{"formula": "orthorhombic SrScAl2", "sg": "Amm2", "xc": "hybrid DFT (HSE06)", "formation energy from the elements [eV/atom]": -0.20}